MgCl2, sheet
functional: TASK
directional harmonic mean hole mass ⟨1/mh*⟩⁻¹: 1.101 mₑ

PbSb2O6 (space group P-31m)
functional: LAK
directional harmonic mean hole mass ⟨1/mh*⟩⁻¹: 0.704 mₑ